First-principles data

compound, method, remark, result
arsenene/Bi2Te2Se heterobilayer, r²SCAN+rVV10 with HSE06 band edges, this method failed a lab check: barrier for holes, band offset VBM(Bi2Te2Se) − VBM(arsenene) 0.0565 eV
1L TiS3 supported on Os (0001), r²SCAN+rVV10, the sheet didn't stay whole, unrelaxed work of separation W_sep 3.17 J/m^2; interfacial spacing 2.15 angstrom; contact work function 5.42 eV; shift of the vacuum level caused by the 2D overlayer -0.521 eV